crystal, symmetry, functional, result
CaMgZn, Cmcm, DFT (r2SCAN), imaginary part of the interband dielectric function at 3 eV 4.2; imaginary part of the interband dielectric function at 5 eV 3.0
Ba₂AuP₂, C2/m, r2SCAN+rVV10, imaginary part of the interband dielectric function at 3 eV 11; imaginary part of the interband dielectric function at 5 eV 6.8
YGeSe, I4/mmm, DFT (r2SCAN), imaginary part of the interband dielectric function at 3 eV 6.7; imaginary part of the interband dielectric function at 5 eV 8.8
AuHf3N2, P63/mmc, DFT (r2SCAN), imaginary part of the interband dielectric function at 0.5 eV 53; imaginary part of the interband dielectric function at 0.75 eV 60; imaginary part of the interband dielectric function at 1 eV 47; imaginary part of the interband dielectric function at 1.25 eV 28; imaginary part of the interband dielectric function at 1.5 eV 24; imaginary part of the interband dielectric function at 2 eV 15
NbVSi2As2, P4mm, DFT (r2SCAN), imaginary part of the interband dielectric function at 3 eV 24; imaginary part of the interband dielectric function at 5 eV 17
PdCu₂Al₄, I4/mmm, DFT (r2SCAN), imaginary part of the interband dielectric function at 0.5 eV 37; imaginary part of the interband dielectric function at 0.75 eV 16; imaginary part of the interband dielectric function at 1 eV 17; imaginary part of the interband dielectric function at 1.25 eV 16; imaginary part of the interband dielectric function at 1.5 eV 14; imaginary part of the interband dielectric function at 2 eV 28
Nb10Ge6N, P-31m, DFT (r2SCAN), imaginary part of the interband dielectric function at 0.5 eV 87; imaginary part of the interband dielectric function at 0.75 eV 55; imaginary part of the interband dielectric function at 1 eV 45; imaginary part of the interband dielectric function at 1.25 eV 30; imaginary part of the interband dielectric function at 1.5 eV 28; imaginary part of the interband dielectric function at 2 eV 23
YIrGa6, P4/mmm, DFT (r2SCAN), imaginary part of the interband dielectric function at 0.5 eV 77; imaginary part of the interband dielectric function at 0.75 eV 51; imaginary part of the interband dielectric function at 1 eV 34; imaginary part of the interband dielectric function at 1.25 eV 23; imaginary part of the interband dielectric function at 1.5 eV 22; imaginary part of the interband dielectric function at 2 eV 24
Pd₄BBi, C2/c, DFT (r2SCAN), imaginary part of the interband dielectric function at 3 eV 11; imaginary part of the interband dielectric function at 5 eV 8.1
BaPdPtBi₂, P2₁/m, r2SCAN+rVV10, imaginary part of the interband dielectric function at 3 eV 9.8; imaginary part of the interband dielectric function at 5 eV 7.5
La₆SbTe₃S₂, C2/m, r2SCAN+rVV10, imaginary part of the interband dielectric function at 3 eV 5.0; imaginary part of the interband dielectric function at 5 eV 7.9
Sc₃Al, Pm3̄m, DFT (r2SCAN), imaginary part of the interband dielectric function at 3 eV 8.3; imaginary part of the interband dielectric function at 5 eV 5.8
Pd₈AgZn₂, C2/m, DFT (r2SCAN), imaginary part of the interband dielectric function at 0.5 eV 88; imaginary part of the interband dielectric function at 0.75 eV 65; imaginary part of the interband dielectric function at 1 eV 51; imaginary part of the interband dielectric function at 1.25 eV 34; imaginary part of the interband dielectric function at 1.5 eV 27; imaginary part of the interband dielectric function at 2 eV 18
Zn5Bi, P6/mmm, DFT (r2SCAN), imaginary part of the interband dielectric function at 0.5 eV 153; imaginary part of the interband dielectric function at 0.75 eV 83; imaginary part of the interband dielectric function at 1 eV 65; imaginary part of the interband dielectric function at 1.25 eV 41; imaginary part of the interband dielectric function at 1.5 eV 37; imaginary part of the interband dielectric function at 2 eV 33
ZrPdZn₄, P6/mmm, DFT (r2SCAN), imaginary part of the interband dielectric function at 0.5 eV 64; imaginary part of the interband dielectric function at 0.75 eV 65; imaginary part of the interband dielectric function at 1 eV 38; imaginary part of the interband dielectric function at 1.25 eV 19; imaginary part of the interband dielectric function at 1.5 eV 14; imaginary part of the interband dielectric function at 2 eV 15
MgPdPt, Pnma, DFT (r2SCAN), imaginary part of the interband dielectric function at 3 eV 11; imaginary part of the interband dielectric function at 5 eV 5.5